* orthorhombic As1 Cl1 Si1 (space group #31): derived from perturbation theory for the dielectric response (r2SCAN) in-plane optical anisotropy Δn 0.208
* α-GaO(OH) (space group #62): r2SCAN meta-GGA hole DOS mass 4.25 mₑ, splitting between the top two valence bands at the VBM 0.01 eV, minimum VB1–VB2 splitting over states near the VBM 0.00 eV, avg. intralayer electron eff. mass 0.33 mₑ